DFT results

r²SCAN gives AlP (F-43m) with Sn on 1.56% of the Al sites (3.8×10²⁰ cm⁻³) (periodic array of neutral dopants, at the undoped r2SCAN lattice, no spin-orbit coupling) (remark: not checked against measurements) a band velocity at the Fermi surface normalized to the undoped band's (corrected for the dopant array's band folding) of 0.98, an unfolded-band spectral weight at k<sub>F</sub> of 97 %, a Sn contribution to the band at the Fermi level of 4.6 % and a wavefunction weight of the undoped band on the replaced atom at k<sub>F</sub> of 0.8 %. r²SCAN on HSE06 geometries predicts that the Cl-O pair (Cl<sub>O</sub>–O<sub>i</sub>) in alpha-Al<sub>2</sub>O<sub>3</sub> (charge 0, spin 1/2, about C1 symmetry, nucleus: Al with 4 O at 1.77 to 1.85 Å and 1 Cl at 2.28 Å, 2.93 Å from the atom with the most spin) (remark: this charge is never the stable one) has a quadrupole coupling constant C<sub>Q</sub>(²⁷Al) of 14.1 MHz and a local spin population from Voronoi analysis of -0.003 electrons. r²SCAN gives an O atom (bonded to 3 In; to 4 In without the defect; 3.60 Å from the defect) at interstitial H (charge -1; as a hydroxyl; nearest metals In at 2.6 Å, In at 2.7 Å, In at 2.7 Å, In at 2.8 Å and In at 2.9 Å) in amorphous form of In<sub>2</sub>O<sub>3</sub> (remark: not checked against measurements; a learned potential made the glass; it may ionize in a larger cell; metals trap two of the electrons, and in HSE06 such forms are almost never as stable as charge +1; includes a lasting rearrangement of the glass; without the cell's charged background, about 0.2 eV higher per unit of positive charge; with the core hole its sign may differ) an initial-state chemical shift of the O 1s binding energy from its mean in the defect-free film of -0.04 eV and a defect-induced initial-state shift in the O 1s binding energy of the same atom of -0.41 eV. HSE06 ΔSCF on r²SCAN+rVV10 geometries predicts that a C atom (in C6H18HfN3; bonded to 3 H and N; one of 6 alike) of the adsorbed product of the step Ge-H* + Hf(NMe2)4 → Ge-Hf(NMe2)3* + HNMe2 on hydrogen-passivated Ge(111) surface with one H per outermost Ge atom (coverage 0.80 per nm²) (remark: not checked against measurements; the product may have lower forms) has a core-level C 1s binding-energy shift relative to C bonded to 3 H and N in gaseous Hf(NMe2)4, a mean over 8 such atoms of -0.16 eV. DD-PBE0 on HSE06 geometries predicts that Ca on Ga's site next to F on N's site in wurtzite GaN (P63mc) (charge 0, spin 1/2, about C1 symmetry) (remark: this charge is never the stable one) has a N↑ − N↓ summed over all Ca atoms of 0.08 electrons, a N↑ − N↓ summed over all F atoms of 0.11 electrons, a N↑ − N↓ summed over all Ga atoms of 0.48 electrons and a N↑ − N↓ summed over all N atoms of 0.33 electrons. r²SCAN on HSE06 geometries gives the F-F pair (F<sub>O</sub>–F<sub>O</sub>) in cubic Y<sub>2</sub>O<sub>3</sub> (Ia-3) (charge -1, spin 1/2, about C1 symmetry, nucleus: O with 4 Y at 2.22 to 2.28 Å, 3.97 Å from the atom with the most spin) (remark: in a test radical the isotropic part was over 25% off the all-electron value) a ¹⁷O Fermi contact term of -16.1 MHz and an anisotropic part b of the ¹⁷O hyperfine interaction (A∥ = a<sub>iso</sub> + 2b) of -3.82 MHz. r²SCAN on HSE06 geometries predicts that Pd at the Si position (Pd<sub>Si</sub>) in zinc-blende Si<sub>0.5</sub>Ge<sub>0.5</sub> (an ordered alloy, charge +1, spin 1/2, about C3v symmetry, nucleus: Si with 4 Ge at 2.40 Å, 5.99 Å from the atom with the most spin, mean of 3 alike) (remark: sensitive to the k-mesh) has a local spin population from Voronoi analysis of 0.015 electrons. HSE predicts that O vacancy close to the Al<sub>0.25</sub>Ga<sub>0.75</sub>N(0001)/Al<sub>2</sub>O<sub>3</sub> interface (3.1 Å into the amorphous Al2O3 from interface 1, the Ga face, (0001), of Al0.25Ga0.75N against Al2O3, at a site bonded to 3 Al) (remark: one site in one model; a metastable level; this method missed its lab check) has a vertical charge transition level above the Al<sub>0.25</sub>Ga<sub>0.75</sub>N VBM (charge +1 → 0) of 3.85 eV, a Franck-Condon shift in the final state of the +1 → 0 charge transition of 1.21 eV, a vertical charge transition level above the Al<sub>0.25</sub>Ga<sub>0.75</sub>N VBM (charge 0 → +1) of 1.19 eV, a Franck-Condon shift in the final state of the 0 → +1 charge transition of 1.45 eV and a configuration coordinate displacement ΔQ for the +1/0 transition of 2.8 amu^½ Å. harmonic transition-state theory on optB88-vdW//rev-vdW-DF2 predicts that the reaction Cu(acac)2* → Cu(CH3C(O)CHC(CH2)O)(acac)* + H* on Al/Cu-terminated θ-CuAl2(101) (acac: acetylacetonate) (remark: the same calculation in rev-vdW-DF2 missed its lab check on barriers; it probably has a faster way to split) has a log10 of the rate constant of the forward reaction in s⁻¹ at 200 °C of 4.8, a log10 of the rate constant of the forward reaction in s⁻¹ at 300 °C of 6.0, a log10 of the rate constant of the forward reaction in s⁻¹ at 400 °C of 6.9, a log10 k<sub>b</sub> (s⁻¹ per site, unit coverages) at 300 °C of 8.9 and a common logarithm of the reaction probability per molecule striking the surface from the gas at 300 °C of 0.0. r²SCAN+rVV10 predicts that O<sub>3</sub> on the clean SrO-terminated tetragonal SrTiO<sub>3</sub>(001) surface (coverage 0.83 per nm², intact) (remark: the real surface's reconstruction is left out; at best metastable, as a reacted form is lower in r2SCAN+rVV10) has an electronic adsorption energy ΔE<sub>ads</sub>, exothermic negative of -1.57 eV. DD-r²SCAN predicts that Mn on B's site in BN (F-43m) (net spin 4 μB at charge 0 and 5 μB at charge -1) has an E(0/-1) - E<sub>VBM</sub> of 3.15 eV and an E<sub>CBM</sub> - E(0/-1) of 3.53 eV. HSE gives the N interstitial (N<sub>i</sub>) in ordered Hf<sub>0.5</sub>Zr<sub>0.5</sub>O<sub>2</sub> (Pc) (net spin 1 μB at charge +2 and 0 μB at charge +1, in a metastable form at charge +1) an E(+2/+1) - E<sub>VBM</sub> of 1.56 eV and an E<sub>CBM</sub> - E(+2/+1) of 4.06 eV.